Simulation summary

formula, symmetry, case, theory, remark, result
Si, #227, "lattice Si atom given an initial recoil energy, 144-atom simulation box at 0 K, one trajectory at recoil energy 22.6 eV, 4 bonded Si neighbours, knock-on along [-1 0.19 0] at 47° to the direction towards one of them, Si atom 4.3 Å forward along the recoil axis and 1.5 Å off it", PBEsol on r2SCAN geometries, not checked against measurements, max. PE over trajectory frames (perfect lattice taken as zero) 16.95 eV
beta-Si3N4, P63/m, "Ga on Si's site, net spin 1 μB at charge 0 and 0 μB at charge -1", HISS, this method missed its lab check, ε(0/-1) − Ev 1.07 eV; Ec − ε(0/-1) 5.55 eV
the reaction CH2CHCH2* → CH2CHCH* + H* on Mo(110), -, -, r2SCAN+rVV10//rev-vdW-DF2, not checked against measurements, reaction energy with each species adsorbed separately -0.41 eV
L12 Al₃Sc, -, chromium on the aluminum site, GGA-PBEsol, not checked against measurements, "hydrostatic strain-induced shift in formation energy at ΔV/V = -1.5% -1 meV; hydrostatic strain-induced shift in formation energy at ΔV/V = +1.5% 0 meV; E_f(ε) − E_f(0) for biaxial strain ε = +2% in the (001) plane, most favorable orientation -13 meV; formation enthalpy change with uniaxial loading along [100] to -1% strain, for the preferred defect orientation -4 meV; formation enthalpy change with uniaxial loading along [100] to +1% strain, for the preferred defect orientation -6 meV"